First-principles data

[PET-OMat-S (machine-learned potential)] Ta₃MnLiNaO₈ in R3m: ΔH_mix relative to Li₂MnTa₃O₈ (R3m) and Na₂MnTa₃O₈ (R3m) = 17.16 meV atom⁻¹